First-principles data

According to SCAN, Cd2Mg5ZnTe8 (Amm2) (remark: doubtful: it includes the strain energy of another functional's geometry) has a CdZn3Te4–CdMg3Te4 mixing energy (Pmm2 endmembers as reference) of 5.726 meV per atom.